First-principles data

## rhombohedral Co3 Cu2 Ni2 (space group R3m), 9 GPa
r²SCAN results
electronic density of states near the Fermi level (within about 0.2 eV): 0.750 states/eV per atom
near-EF spin polarization: -65.16 %
largest single-site spin moment (m_max): 1.864 Bohr magnetons

## tetragonal Pt5 Rh1 Ru4 (space group P4/mmm), keeping the RhPt5Cu4 lattice
PBEsol results
remark: doubtful
electronic density of states near the Fermi level (within about 0.2 eV): 1.267 states/eV per atom